Calculated properties

Q: What does r2SCAN give for an Ag-for-Ge substitution in rutile GeO$_2$ in P4$_2$/mnm (overall spin moment 0 μB when the defect charge is +1, 1 μB when it is 0, metastable arrangement when it is +1) (remark: such values missed their lab check)?
A: The lattice relaxation energy in charge state +1, starting from the relaxed structure of charge state 0 is 0.70 eV, the electron–phonon coupling strength (Huang–Rhys factor) in charge state +1, from the geometry of charge state 0 is 10, the effective phonon frequency ħΩ for charge state +1 in the +1/0 configuration coordinate diagram is 59 meV, the lattice relaxation energy in charge state 0, starting from the relaxed structure of charge state +1 is 0.80 eV, the electron–phonon coupling strength (Huang–Rhys factor) in charge state 0, from the geometry of charge state +1 is 11 and the effective phonon frequency ħΩ for charge state 0 in the +1/0 configuration coordinate diagram is 63 meV.

Task: estimate the HSE06 result for a C-for-O substitution in A-La$_2$O$_3$ (overall spin moment 1 μB when the defect charge is +1, 2 μB when it is 0, metastable arrangement when it is +1) (remark: one charge is never the lowest (negative U); a lower electronic state was found; such values missed their lab check).
Answer: lattice relaxation energy in charge state +1, starting from the relaxed structure of charge state 0 0.75 eV, electron–phonon coupling strength (Huang–Rhys factor) in charge state +1, from the geometry of charge state 0 24, effective phonon frequency ħΩ for charge state +1 in the +1/0 configuration coordinate diagram 23 meV, lattice relaxation energy in charge state 0, starting from the relaxed structure of charge state +1 0.78 eV, electron–phonon coupling strength (Huang–Rhys factor) in charge state 0, from the geometry of charge state +1 25 and effective phonon frequency ħΩ for charge state 0 in the +1/0 configuration coordinate diagram 24 meV